r²SCAN+rVV10 predicts that Sn single atom on defective free-standing 1H-MoS2 monolayer with a four-atom vacancy (1 Mo + 3 neighbouring S) cut from the upper side (at its adsorption site for approach from above, sheet supercell of 77 atoms) has an energy of the highest occupied state referenced to the atom-side vacuum level of -5.48 eV and a LUMO energy relative to the vacuum level on the atom's side of -5.08 eV.
HSE06+rVV10 on r²SCAN+rVV10 geometries predicts that one platinum atom on an unsupported hexagonal BN monolayer with a 21.8° tilt boundary of five- and seven-membered rings, with N-N bonds (at its adsorption site for approach from above, sheet supercell of 96 atoms) (remark: the cell has a second, opposite boundary) has an energy of the highest occupied state referenced to the atom-side vacuum level of -5.79 eV and a LUMO energy relative to the vacuum level on the atom's side of -2.64 eV.
HSE06+rVV10 on r²SCAN+rVV10 geometries gives W single atom on defective free-standing 1H-MoS2 monolayer with a four-atom vacancy (1 Mo + 3 neighbouring S) cut from the upper side (at its adsorption site for approach from above, sheet supercell of 77 atoms) an energy of the highest occupied state referenced to the atom-side vacuum level of -6.10 eV and a LUMO energy relative to the vacuum level on the atom's side of -5.24 eV.
r²SCAN+rVV10 predicts that one Ni atom on free-standing monolayer 1H-MoSe2 with O in place of one Se of the upper face (where it lands from above, in a periodic sheet of 81 atoms) has an energy of the highest occupied state referenced to the atom-side vacuum level of -5.07 eV and a LUMO energy relative to the vacuum level on the atom's side of -3.96 eV.
HSE06+rVV10 on r²SCAN+rVV10 geometries predicts that one Al adatom on free-standing monolayer 1H-MoS2 with a 21.8° pentagon/heptagon tilt grain boundary (S-S bonded) (adsorption minimum, periodically repeated 120-atom sheet) (remark: the cell has a second, opposite boundary; the spin state depends on the k-mesh) has an energy of the highest occupied state referenced to the atom-side vacuum level of -5.70 eV and a LUMO energy relative to the vacuum level on the atom's side of -5.31 eV.
HSE06+rVV10 on r²SCAN+rVV10 geometries predicts that one W atom on unsupported monolayer hexagonal BN containing a Stone-Wales defect (at its adsorption site for approach from above, sheet supercell of 72 atoms) (remark: the atom heals the defect) has an energy of the highest occupied state referenced to the atom-side vacuum level of -4.80 eV and a LUMO energy relative to the vacuum level on the atom's side of -2.57 eV.
HSE06+rVV10 on r²SCAN+rVV10 geometries gives one Bi atom on free-standing monolayer 1H-WSe2 with one W vacancy (where it lands from above, in a periodic sheet of 80 atoms) an energy of the highest occupied state referenced to the atom-side vacuum level of -4.87 eV and a LUMO energy relative to the vacuum level on the atom's side of -3.97 eV.
HSE06+rVV10 on r²SCAN+rVV10 geometries gives free-standing monolayer 1H-MoSe2 with two Se vacancies, one in each face and as close as they can be (periodic sheet model, 79 atoms per supercell) a highest occupied eigenvalue aligned to the vacuum level of -5.84 eV and a bottom empty electronic level, measured from the vacuum level of -4.25 eV.
HSE06+rVV10 on r²SCAN+rVV10 geometries predicts that isolated Rh atom on defective free-standing ML 1T-PtS2 (one V_S, upper S sublayer) (at its adsorption site for approach from above, sheet supercell of 47 atoms) has an energy of the highest occupied state referenced to the atom-side vacuum level of -6.70 eV and a LUMO energy relative to the vacuum level on the atom's side of -4.60 eV.
HSE06+rVV10 on r²SCAN+rVV10 geometries gives single Pb atom on freestanding pristine monolayer 1H-WS2 (adsorption minimum, periodically repeated 81-atom sheet) an energy of the highest occupied state referenced to the atom-side vacuum level of -4.55 eV and a LUMO energy relative to the vacuum level on the atom's side of -3.70 eV.
r²SCAN+rVV10 predicts that single Ir atom on freestanding pristine monolayer 1H-MoTe2 (adsorption minimum, periodically repeated 63-atom sheet) has an energy of the highest occupied state referenced to the atom-side vacuum level of -4.81 eV and a LUMO energy relative to the vacuum level on the atom's side of -4.50 eV.
r²SCAN+rVV10 predicts that single Ta atom on defective monolayer h-BN (free-standing, 4-atom vacancy: one N and its three first neighbours) (adsorption minimum, periodically repeated 68-atom sheet) has an energy of the highest occupied state referenced to the atom-side vacuum level of -5.90 eV and a LUMO energy relative to the vacuum level on the atom's side of -4.64 eV.
r²SCAN+rVV10 predicts that one Cd atom on free-standing pristine monolayer 1T-HfSe2 (where it lands, in a periodic sheet of 48 atoms) has an energy of the highest occupied state referenced to the atom-side vacuum level of -5.54 eV and a LUMO energy relative to the vacuum level on the atom's side of -4.93 eV.
HSE06+rVV10 on r²SCAN+rVV10 geometries predicts that one Ti atom on free-standing monolayer 1H-MoS2 with a 21.8° tilt boundary of pentagons and heptagons, with S-S bonds (where it lands, in a periodic sheet of 120 atoms) (remark: the cell has a second, opposite boundary) has an energy of the highest occupied state referenced to the atom-side vacuum level of -5.80 eV and a LUMO energy relative to the vacuum level on the atom's side of -5.43 eV.
r²SCAN+rVV10 gives Ru single atom on a free-standing 1H-WSe2 monolayer with a single O-for-Se substitution in the top Se layer (at its adsorption site for approach from above, sheet supercell of 81 atoms) an energy of the highest occupied state referenced to the atom-side vacuum level of -4.66 eV and a LUMO energy relative to the vacuum level on the atom's side of -3.74 eV.
r²SCAN+rVV10 predicts that Ga single atom on defective free-standing 1H-WS2 monolayer with a four-atom vacancy (1 W + 3 neighbouring S) cut from the upper side (at its adsorption site for approach from above, sheet supercell of 77 atoms) has an energy of the highest occupied state referenced to the atom-side vacuum level of -5.19 eV and a LUMO energy relative to the vacuum level on the atom's side of -4.83 eV.
r²SCAN+rVV10 predicts that Rh adatom on freestanding h-BN monolayer with one B vacancy and 3 O substituents on its rim (adsorption minimum, periodically repeated 71-atom sheet) has an energy of the highest occupied state referenced to the atom-side vacuum level of -3.94 eV and a LUMO energy relative to the vacuum level on the atom's side of -2.67 eV.
r²SCAN+rVV10 gives single Rh atom on freestanding pristine monolayer 1H-MoS2 (adsorption minimum, periodically repeated 81-atom sheet) an energy of the highest occupied state referenced to the atom-side vacuum level of -5.39 eV and a LUMO energy relative to the vacuum level on the atom's side of -5.04 eV.
HSE06+rVV10 on r²SCAN+rVV10 geometries predicts that one Zn atom on defect-free freestanding single-layer GaS (adsorption minimum, periodically repeated 64-atom sheet) has an energy of the highest occupied state referenced to the atom-side vacuum level of -6.09 eV and a LUMO energy relative to the vacuum level on the atom's side of -3.64 eV.
HSE06+rVV10 on r²SCAN+rVV10 geometries gives single Cs atom on freestanding pristine monolayer 1H-MoSe2 (adsorption minimum, periodically repeated 81-atom sheet) (remark: the spin state depends on the k-mesh) an energy of the highest occupied state referenced to the atom-side vacuum level of -3.02 eV and a LUMO energy relative to the vacuum level on the atom's side of -2.72 eV.
HSE06+rVV10 on r²SCAN+rVV10 geometries gives one Au atom on free-standing monolayer h-BN with a 21.8° tilt boundary of pentagons and heptagons, with B-B bonds (where it lands from above, in a periodic sheet of 96 atoms) (remark: the cell has a second, opposite boundary) an energy of the highest occupied state referenced to the atom-side vacuum level of -5.13 eV and a LUMO energy relative to the vacuum level on the atom's side of -3.45 eV.
HSE06+rVV10 on r²SCAN+rVV10 geometries gives free-standing monolayer 1T-SnS2 with one S vacancy in the upper face (periodic sheet model, 47 atoms per supercell) a highest filled level relative to the vacuum (upper face) of -6.47 eV and a lowest empty level relative to the vacuum (upper face) of -4.92 eV.
r²SCAN+rVV10 gives one tungsten atom on an unsupported, defect-free monolayer of 1T-PtSe2 (adsorption minimum, periodically repeated 48-atom sheet) an energy of the highest occupied state referenced to the atom-side vacuum level of -5.24 eV and a LUMO energy relative to the vacuum level on the atom's side of -4.76 eV.
r²SCAN+rVV10 gives one Pt atom on free-standing monolayer 1T-HfSe2 with one Se vacancy in the upper face (where it lands from above, in a periodic sheet of 47 atoms) an energy of the highest occupied state referenced to the atom-side vacuum level of -5.95 eV and a LUMO energy relative to the vacuum level on the atom's side of -4.84 eV.